formula	symmetry	case	method	computed band gap [eV]	measured
Pd2Au5Ag2	-	(001) film, about 8 Å thick (on the ordered crystal's own axes)	DFT-HSE06	0.00	-
Ta₂Ge(101) surface	I4/mcm	6.0 Å thick	HISS	0.00	bulk Ta2Ge (phase not stated): band gap = 0 eV (a metal, no gap)
Y₃Pt₂Ni	P4/mmm	-	DFT-HSE06	0.00	-
Na₅AgAs₂S₈	Pm	-	M08-HX	5.15	-
SrPb2Te3	C2/m	-	HSE12s	1.70	-
PbSn2ZnSe2S2	P1	-	DFT-HSE06	1.16	-
CdO	-	(110) film, about 11 Å thick, with Zn for the outermost Cd	DFT-HSE06	1.69	-
PdNiAuIn₂(112̄0) surface	P3m1	4.3 Å thick	DFT-HSE06	0.00	-
Ti₄Mo(100) surface	I4/m	3.6 Å thick	r²SCAN+rVV10	0.00	-
In₂AlAs₂Sb(010) surface	Cm	8.6 Å thick	DFT (LDA)	1.03	-
ZrNiGe	Pnma	-	DFT-HSE06	0.00	-
Al₈Si(101) surface	I4/mmm	7.2 Å thick	DFT-PBEsol	0.00	-